First-principles data

formula; case; method; remark; reactive adsorption energy E_ads vs. gas-phase adsorbate (more negative = stronger binding) [eV]
BuPO3H2 adsorbed on Si(100)-(2×1), with one Cl on each dimer atom; coverage 0.42 per nm², reacted: 1 of its O on 1 Si, Cl came loose from the slab, and in the surface 1 Si-Cl bond opened; RPBE-D3//r2SCAN+rVV10; "not checked against measurements; other products may be lower"; -0.39